Simulation summary

Sc2VN3 (P-3m1), (10-10) surface, 8.0 Å film
functional: r2SCAN+D3(BJ)
work function Φ: 2.98 eV